DFT results

crystal  space group  case  method  remark  result
rhombohedral IrSr6Ba8  #148  -  r²SCAN  -  lattice constant a 11.80 Å; lattice constant c 21.84 Å
cubic Mn23C6  #225  Mn-site Sn (Sn_{Mn}) (3-fold site), 1 in 23  PBEsol  doubtful  lattice constant a 10.37 Å; mean distance from the doped site to its 3 nearest neighbours 2.359 Å; change in volume per atom 3.843 %
triclinic V2CrS4  #2  vanadium-site Co (Co_{V}), 1 in 8  PBEsol  -  lattice constant a 3.167 Å; lattice constant b 5.777 Å; lattice constant c 6.266 Å; mean distance from the doped site to its 9 nearest neighbours 2.510 Å; change in volume per atom -0.215 %
hexagonal TiZrCSe  #186  C-site B (B_{C}), 1 in 8  r²SCAN  -  lattice constant a 3.389 Å; lattice constant c 12.13 Å; mean distance from the doped site to its 6 nearest neighbours 2.308 Å; change in volume per atom 0.708 %
hexagonal SnCu3  #194  Cu-site Ir (Ir_{Cu}), 1 in 18  r²SCAN  -  lattice constant a 5.521 Å; lattice constant c 4.289 Å; mean distance from the doped site to its 12 nearest neighbours 2.727 Å; change in volume per atom 0.769 %
monoclinic Cu2Ni7La3  #12  Ni-site Co (Co_{Ni}) (6-fold site), 1 in 21  r²SCAN  -  lattice constant a 8.780 Å; lattice constant b 5.073 Å; lattice constant c 8.744 Å; mean distance from the doped site to its 6 nearest neighbours 2.561 Å; change in volume per atom -0.174 %
monoclinic IrSbP  #14  -  r²SCAN  -  lattice constant a 6.246 Å; lattice constant b 6.193 Å; lattice constant c 6.267 Å; density 10.22 g/cm³; mean distance to the nearest neighbour 2.423 Å; β of the conventional cell 112.4 °
trigonal Os3As2  #164  -  r²SCAN  -  lattice constant a 4.011 Å; lattice constant c 5.564 Å; density 15.44 g/cm³; mean distance to the nearest neighbour 2.445 Å; mean distance from Os to its 4 nearest neighbours 2.485 Å
rhombohedral Y5P4Sb  #166  P-site Si (Si_{P}) (site 1 of 2), 1 in 12  r²SCAN  -  lattice constant a 4.065 Å; lattice constant c 50.98 Å; mean distance from the doped site to its 6 nearest neighbours 2.873 Å; change in volume per atom 0.653 %
tetragonal Al2In5As7  #119  -  r²SCAN  -  lattice constant a 4.233 Å; lattice constant c 41.79 Å
W4Cr9  R-3m  -  r²SCAN  -  lattice constant a 4.721 Å; lattice constant c 25.99 Å; density 11.95 g/cm³; mean distance to the nearest neighbour 2.449 Å; mean distance from W to its 15 nearest neighbours 2.806 Å
hexagonal NbTaCAs  #186  -  r²SCAN  -  lattice constant a 3.341 Å; lattice constant c 11.83 Å
tetragonal YSi3  #139  Si-site In (In_{Si}) (site 2 of 2), 1 in 24  r²SCAN  -  lattice constant a 7.278 Å; lattice constant c 10.86 Å; mean distance from the doped site to its 5 nearest neighbours 2.725 Å; change in volume per atom 1.874 %
monoclinic Cr2W6V3  #12  -  r²SCAN  -  lattice constant a 27.46 Å; lattice constant b 4.311 Å; lattice constant c 2.684 Å; density 14.24 g/cm³; mean distance to the nearest neighbour 2.574 Å; β of the conventional cell 93.71 °
tetragonal Ga2AsBi  #122  Bi-site Ge (Ge_{Bi}), 6.25% Ge  r²SCAN  -  lattice constant a 5.986 Å; lattice constant c 11.94 Å; mean distance from the doped site to its 4 nearest neighbours 2.468 Å; change in volume per atom -0.940 %
cubic PtIrMo6  #200  -  r²SCAN  -  lattice constant a 4.984 Å
tetragonal AgAu6  #123  Au-site Pt (Pt_{Au}) (12-fold site), 1 in 24  r²SCAN  -  lattice constant a 4.016 Å; lattice constant c 8.129 Å; mean distance from the doped site to its 12 nearest neighbours 2.878 Å; change in volume per atom -0.441 %
rhombohedral AgPt2Mg4  #166  Ag-site Cu (Cu_{Ag}), 1 in 4  r²SCAN  -  lattice constant a 4.495 Å; lattice constant c 21.38 Å; mean distance from the doped site to its 14 nearest neighbours 2.905 Å; change in volume per atom -1.004 %
tetragonal nickel cobalt sulfide (NiCo2S4)  #141  -  r²SCAN  -  lattice constant a 6.571 Å; lattice constant c 9.297 Å
rhombohedral bismuth telluride  #166  Te-site I (I_{Te}) (3-fold site), 1 in 21  r2SCAN+D3(BJ)  -  lattice constant a 4.437 Å; lattice constant c 31.29 Å; mean distance from the doped site to its 3 nearest neighbours 3.269 Å; change in volume per atom 0.987 %
TiMo3  Cmmm  -  r²SCAN  -  lattice constant a 3.158 Å; lattice constant b 4.504 Å; lattice constant c 8.842 Å; density 8.864 g/cm³; mean distance to the nearest neighbour 2.709 Å; shortest distance between two atoms 2.701 Å
In7NP6  Cm  -  r²SCAN  -  lattice constant a 7.045 Å; lattice constant b 28.74 Å; lattice constant c 4.081 Å
rhombohedral BiK2RbI6  #146  Bi-site Pb (Pb_{Bi}), 1 in 4  HSE06  -  lattice constant a 8.786 Å; lattice constant c 22.96 Å; mean distance from the doped site to its 6 nearest neighbours 3.113 Å; change in volume per atom 0.096 %
orthorhombic GaInMgO4  #74  -  r²SCAN  -  lattice constant a 6.030 Å; lattice constant b 6.149 Å; lattice constant c 8.552 Å